First-principles data

Crystal & Symmetry & System & Method & Remark & Result \\
\hline
A15 Mo$_3$Sn & Pm$\bar{3}$n, #223 & Be substituting for Sn (BeSn), 1 out of 8 & DFT (r2SCAN) & - & ΔE$_{sub}$ -0.35 eV \\
Ca$_3$Ga$_4$Si$_2$ & C2/m, #12 & - & DFT (LDA) & - & DOS within ~0.2 eV of E$_F$ 0.311 states/eV per atom \\
Zr$_2$Ti$_3$Ir & R$\bar{3}$m, #166 & Hf substituting for Ti (HfTi), 1 out of 12 & DFT (r2SCAN) & - & DOS within ~0.4 eV of E$_F$ 1.097 states/eV per atom \\
TiMnSb & P4/nmm, #129 & (100)-oriented surface, 4.1 Å thick & DFT (PBEsol) & - & work function 4.06 eV \\
CuGeO3 & C2/m & sheet, 2 layers & r2SCAN+D3(BJ) & not the ground state & CBM depth below vacuum 5.71 eV \\
Ti2GeO6 & C2/c & (001) surface, 10.1 Å film & DFT (r2SCAN) & doubtful: it includes the strain energy of another functional's geometry & surface energy per unit area 1.20 J/m² \\
Co$_3$CuAu$_5$In$_6$ & P31m, #157 & middle pair & HISS & doubtful & net spin magnetization integrated over the cell 12.11 μB \\
K$_2$HfF$_6$ & P$\bar{6}$2m, #189 & - & DFT (PBEsol) & doubtful & hole effective mass (harmonic mean over directions) 7.786 m₀ \\
ScNb$_2$Si$_2$ & P4/mbm, #127 & (100)-oriented surface, 10.3 Å thick & hybrid DFT (HSE06) & doubtful: it includes the strain energy of another functional's geometry & surface energy per unit area 2.79 J/m² \\
Mo$_2$Sn$_3$Te$_{10}$ & C2/m, #12 & - & DFT (r2SCAN) & - & atomic volume 30.7 Å^3/atom \\
SrAu$_4$ZnIn & I$\bar{4}$m2, #119 & - & PET-OMAD-S (machine-learned potential) & - & lowest optical phonon frequency at Γ (imaginary shown as negative) 15.06 cm-1 \\
Fe$_4$NiInGa & Cm, #8 & - & SOGGA11 & - & computed VBM–CBM gap 0.00 eV \\